When BaLaCuS4 [I4mm] is calculated with MACE-MPA-0 (machine-learned potential), the modulus of rigidity (Hill average) is 25.05 GPa, the isotropic Young's modulus in the Voigt–Reuss–Hill (VRH) scheme is 66.26 GPa, the elastic modulus C11 is 100.2 GPa, the elastic modulus C12 is 44.49 GPa, the elastic modulus C13 is 40.90 GPa and the elastic modulus C33 is 107.4 GPa.
When In2BP3 [I-4m2] is calculated with PBEsol, the modulus of rigidity (Hill average) is 40.31 GPa, the isotropic Young's modulus in the Voigt–Reuss–Hill (VRH) scheme is 104.6 GPa, the elastic modulus C11 is 141.4 GPa, the elastic modulus C12 is 40.14 GPa and the elastic modulus C13 is 65.38 GPa.
When ScZnAlO4 [R3m] is calculated with MACE-MPA-0 (machine-learned potential), the modulus of rigidity (Hill average) is 67.23 GPa, the isotropic Young's modulus in the Voigt–Reuss–Hill (VRH) scheme is 178.4 GPa, the elastic modulus C11 is 270.1 GPa, the elastic modulus C12 is 125.0 GPa, the elastic modulus C13 is 118.9 GPa and the elastic modulus C33 is 276.3 GPa.
We ran PET-MAD-S 1.6+D3(BJ) (machine-learned potential) on AuGeAs [R3m] and found that its modulus of rigidity (Hill average) is 27.91 GPa, its isotropic Young's modulus in the Voigt–Reuss–Hill (VRH) scheme is 72.92 GPa, its elastic modulus C11 is 83.49 GPa, its elastic modulus C12 is 26.04 GPa, its elastic modulus C13 is 32.60 GPa and its elastic modulus C33 is 301.2 GPa.
We ran SevenNet-0 (machine-learned potential) on Sc2RuNi [P4/mmm] and found that its modulus of rigidity (Hill average) is 21.60 GPa, its isotropic Young's modulus in the Voigt–Reuss–Hill (VRH) scheme is 61.18 GPa, its elastic modulus C11 is 161.4 GPa, its elastic modulus C12 is 90.21 GPa, its elastic modulus C13 is 107.0 GPa and its elastic modulus C33 is 169.1 GPa.
When RuAl2 [I4/mmm] is calculated with r²SCAN, the modulus of rigidity (Hill average) is 137.2 GPa, the isotropic Young's modulus in the Voigt–Reuss–Hill (VRH) scheme is 329.9 GPa, the elastic modulus C11 is 326.1 GPa, the elastic modulus C12 is 116.3 GPa, the elastic modulus C13 is 119.3 GPa and the elastic modulus C33 is 301.7 GPa.
We ran PET-OMAD-S (machine-learned potential) on ZrNbTi2Si4 [Pm] and found that its modulus of rigidity (Hill average) is 95.16 GPa, its isotropic Young's modulus in the Voigt–Reuss–Hill (VRH) scheme is 235.4 GPa, its polycrystalline Poisson's ratio ν (Hill average) is 0.237, its polycrystalline longitudinal sound velocity is 7.226 km s⁻¹, its S-wave velocity of the polycrystalline material is 4.242 km s⁻¹ and its Debye temperature from elastic constants is 562.8 K.
We ran PET-OMAD-S (machine-learned potential) on MgInAl [Imma] and found that its modulus of rigidity (Hill average) is 9.69 GPa, its isotropic Young's modulus in the Voigt–Reuss–Hill (VRH) scheme is 27.24 GPa, its polycrystalline Poisson's ratio ν (Hill average) is 0.406, its polycrystalline longitudinal sound velocity is 3.830 km s⁻¹, its S-wave velocity of the polycrystalline material is 1.522 km s⁻¹ and its Debye temperature from elastic constants is 183.3 K.
When CdSnPAs [I212121] is calculated with PET-OMAD-S (machine-learned potential), the modulus of rigidity (Hill average) is 26.67 GPa, the isotropic Young's modulus in the Voigt–Reuss–Hill (VRH) scheme is 69.37 GPa, the polycrystalline Poisson's ratio ν (Hill average) is 0.300, the polycrystalline longitudinal sound velocity is 4.204 km s⁻¹, the S-wave velocity of the polycrystalline material is 2.245 km s⁻¹ and the Debye temperature from elastic constants is 250.6 K.
When CuCdI3 [C2/m] is calculated with rVV10, the modulus of rigidity (Hill average) is 8.99 GPa, the isotropic Young's modulus in the Voigt–Reuss–Hill (VRH) scheme is 23.84 GPa and the polycrystalline Poisson's ratio ν (Hill average) is 0.326.
We ran PBEsol on chromatite (CaCrO4) and found that its modulus of rigidity (Hill average) is 29.45 GPa, its isotropic Young's modulus in the Voigt–Reuss–Hill (VRH) scheme is 78.44 GPa, its elastic modulus C11 is 143.9 GPa, its elastic modulus C12 is 23.26 GPa and its elastic modulus C13 is 47.61 GPa.
When HfTaSi2C4 [P3m1] is calculated with SevenNet-0 (machine-learned potential), the modulus of rigidity (Hill average) is 66.94 GPa, the isotropic Young's modulus in the Voigt–Reuss–Hill (VRH) scheme is 182.2 GPa, the elastic modulus C11 is 321.3 GPa, the elastic modulus C12 is 157.7 GPa, the elastic modulus C13 is 156.8 GPa and the elastic modulus C33 is 381.9 GPa.
When LaTa2Ge2 [I4/mmm] is calculated with MACE-MPA-0 (machine-learned potential), the modulus of rigidity (Hill average) is 53.16 GPa, the isotropic Young's modulus in the Voigt–Reuss–Hill (VRH) scheme is 141.5 GPa, the elastic modulus C11 is 180.6 GPa, the elastic modulus C12 is 156.8 GPa, the elastic modulus C13 is 91.64 GPa and the elastic modulus C33 is 218.0 GPa.
When half-Heusler NbIrGe [F-43m] is calculated with PET-MAD-S 1.6 (machine-learned potential), the modulus of rigidity (Hill average) is 78.59 GPa, the isotropic Young's modulus in the Voigt–Reuss–Hill (VRH) scheme is 203.9 GPa, the elastic modulus C11 is 242.1 GPa, the elastic modulus C12 is 130.0 GPa, the elastic modulus C44 is 98.56 GPa and the polycrystalline Poisson's ratio ν (Hill average) is 0.297.
When MgNbVO2F8 [Cm] is calculated with SevenNet-l3i5+D3(BJ) (machine-learned potential), the modulus of rigidity (Hill average) is 10.35 GPa, the isotropic Young's modulus in the Voigt–Reuss–Hill (VRH) scheme is 27.29 GPa, the maximum zone-centre vibrational frequency of the computational cell is 1065 cm-1, the energy relative to the composition-weighted average of MgV2O2F8 and MgNb2O2F8 in their C2/m forms is 1.398 meV/atom and the polycrystalline Poisson's ratio ν (Hill average) is 0.318.
We ran PBEsol on ScY2Ga2N5 [R3m] and found that its modulus of rigidity (Hill average) is 23.21 GPa, its isotropic Young's modulus in the Voigt–Reuss–Hill (VRH) scheme is 65.88 GPa, its elastic modulus C11 is 206.1 GPa, its elastic modulus C12 is 96.08 GPa and its elastic modulus C13 is 87.86 GPa.
We ran PET-MAD-S 1.6 (machine-learned potential) on Li3PSe3S [Cm] and found that its modulus of rigidity (Hill average) is 12.99 GPa, its isotropic Young's modulus in the Voigt–Reuss–Hill (VRH) scheme is 34.14 GPa, its polycrystalline Poisson's ratio ν (Hill average) is 0.314, its polycrystalline longitudinal sound velocity is 3.980 km s⁻¹, its S-wave velocity of the polycrystalline material is 2.073 km s⁻¹ and its Debye temperature from elastic constants is 246.4 K.
We ran PET-OMAD-S (machine-learned potential) on LiZrIrSn [F-43m] and found that its modulus of rigidity (Hill average) is 61.50 GPa, its isotropic Young's modulus in the Voigt–Reuss–Hill (VRH) scheme is 160.7 GPa, its elastic modulus C11 is 185.1 GPa, its elastic modulus C12 is 115.5 GPa, its elastic modulus C44 is 89.96 GPa and its polycrystalline Poisson's ratio ν (Hill average) is 0.307.
We ran PET-OMat-S (machine-learned potential) on TaIr2Ga [I4/mmm] and found that its modulus of rigidity (Hill average) is 74.25 GPa, its isotropic Young's modulus in the Voigt–Reuss–Hill (VRH) scheme is 202.5 GPa, its elastic modulus C11 is 299.0 GPa, its elastic modulus C12 is 249.0 GPa, its elastic modulus C13 is 182.6 GPa and its elastic modulus C33 is 405.9 GPa.
When HfMn3CuZn [R3m] is calculated with MACE-MPA-0 (machine-learned potential), the modulus of rigidity (Hill average) is 54.31 GPa, the isotropic Young's modulus in the Voigt–Reuss–Hill (VRH) scheme is 143.6 GPa, the maximum zone-centre vibrational frequency of the computational cell is 278.7 cm-1, the energy relative to the composition-weighted average of HfCu4Zn and HfMn4Zn in their F-43m forms is 64.18 meV/atom, the polycrystalline Poisson's ratio ν (Hill average) is 0.322 and the polycrystalline longitudinal sound velocity is 4.612 km s⁻¹.
When BaPt3Ga4 [P4/mmm] is calculated with PET-OMAD-S (machine-learned potential), the modulus of rigidity (Hill average) is 20.55 GPa, the isotropic Young's modulus in the Voigt–Reuss–Hill (VRH) scheme is 57.49 GPa, the elastic modulus C11 is 140.7 GPa, the elastic modulus C12 is 64.41 GPa, the elastic modulus C13 is 81.18 GPa and the elastic modulus C33 is 115.3 GPa.
When NiCu2Zn [P4/mmm] is calculated with PET-OMAD-S (machine-learned potential), the modulus of rigidity (Hill average) is 65.09 GPa, the isotropic Young's modulus in the Voigt–Reuss–Hill (VRH) scheme is 171.8 GPa, the elastic modulus C11 is 205.8 GPa, the elastic modulus C12 is 140.6 GPa, the elastic modulus C13 is 130.1 GPa and the elastic modulus C33 is 212.6 GPa.
We ran PBEsol on AgGaCl4 [I-4] and found that its modulus of rigidity (Hill average) is 3.00 GPa, its isotropic Young's modulus in the Voigt–Reuss–Hill (VRH) scheme is 7.70 GPa, its elastic modulus C11 is 8.12 GPa, its elastic modulus C12 is 2.96 GPa and its elastic modulus C13 is 6.18 GPa.
When Mg2LiInSe4 [Cm] is calculated with PET-MAD-S 1.6 (machine-learned potential), the modulus of rigidity (Hill average) is 16.78 GPa, the isotropic Young's modulus in the Voigt–Reuss–Hill (VRH) scheme is 44.15 GPa, the polycrystalline Poisson's ratio ν (Hill average) is 0.316, the polycrystalline longitudinal sound velocity is 4.032 km s⁻¹, the S-wave velocity of the polycrystalline material is 2.092 km s⁻¹ and the Debye temperature from elastic constants is 234.3 K.
We ran PET-OMat-S (machine-learned potential) on Ti2WNi [P4/mmm] and found that its modulus of rigidity (Hill average) is 52.06 GPa, its isotropic Young's modulus in the Voigt–Reuss–Hill (VRH) scheme is 141.2 GPa, its elastic modulus C11 is 231.6 GPa, its elastic modulus C12 is 166.2 GPa, its elastic modulus C13 is 108.9 GPa and its elastic modulus C33 is 247.2 GPa.
We ran PET-OMat-S (machine-learned potential) on ScRh2CuB [P4/mmm] and found that its modulus of rigidity (Hill average) is 50.69 GPa, its isotropic Young's modulus in the Voigt–Reuss–Hill (VRH) scheme is 138.3 GPa, its elastic modulus C11 is 337.0 GPa, its elastic modulus C12 is 124.0 GPa, its elastic modulus C13 is 76.45 GPa and its elastic modulus C33 is 305.4 GPa.
When Mo2PtB2 [Immm] is calculated with MACE-MPA-0 (machine-learned potential), the modulus of rigidity (Hill average) is 107.3 GPa, the isotropic Young's modulus in the Voigt–Reuss–Hill (VRH) scheme is 294.0 GPa, the polycrystalline Poisson's ratio ν (Hill average) is 0.370, the polycrystalline longitudinal sound velocity is 6.608 km s⁻¹, the S-wave velocity of the polycrystalline material is 3.005 km s⁻¹ and the Debye temperature from elastic constants is 447.9 K.
When Ti4C3N [Pm-3m] is calculated with SevenNet-l3i5 (machine-learned potential), the modulus of rigidity (Hill average) is 166.8 GPa, the isotropic Young's modulus in the Voigt–Reuss–Hill (VRH) scheme is 408.8 GPa, the elastic modulus C11 is 493.8 GPa, the elastic modulus C12 is 125.1 GPa, the elastic modulus C44 is 156.1 GPa and the polycrystalline Poisson's ratio ν (Hill average) is 0.225.
When Co2NiSn2 [R3m] is calculated with PET-OMat-S (machine-learned potential), the modulus of rigidity (Hill average) is 22.97 GPa, the isotropic Young's modulus in the Voigt–Reuss–Hill (VRH) scheme is 64.95 GPa, the elastic modulus C11 is 215.4 GPa, the elastic modulus C12 is 105.0 GPa, the elastic modulus C13 is 88.99 GPa and the elastic modulus C33 is 155.7 GPa.
When YTaN2O [Pmc21] is calculated with PET-OMat-S (machine-learned potential), the modulus of rigidity (Hill average) is 87.93 GPa, the isotropic Young's modulus in the Voigt–Reuss–Hill (VRH) scheme is 221.0 GPa, the polycrystalline Poisson's ratio ν (Hill average) is 0.257, the polycrystalline longitudinal sound velocity is 5.750 km s⁻¹, the S-wave velocity of the polycrystalline material is 3.290 km s⁻¹ and the Debye temperature from elastic constants is 464.9 K.
When Fr2Se2S [Cmc21] is calculated with PBEsol, the modulus of rigidity (Hill average) is 4.66 GPa, the isotropic Young's modulus in the Voigt–Reuss–Hill (VRH) scheme is 12.19 GPa, the maximum zone-centre vibrational frequency of the computational cell is 352.4 cm-1, the polycrystalline Poisson's ratio ν (Hill average) is 0.308, the polycrystalline longitudinal sound velocity is 1.735 km s⁻¹ and the S-wave velocity of the polycrystalline material is 0.914 km s⁻¹.
When YSc3Al2N6 [P2/m] is calculated with SevenNet-0+D3(BJ) (machine-learned potential), the modulus of rigidity (Hill average) is 119.0 GPa, the isotropic Young's modulus in the Voigt–Reuss–Hill (VRH) scheme is 304.3 GPa, the polycrystalline Poisson's ratio ν (Hill average) is 0.279, the polycrystalline longitudinal sound velocity is 9.216 km s⁻¹, the S-wave velocity of the polycrystalline material is 5.103 km s⁻¹ and the Debye temperature from elastic constants is 762.0 K.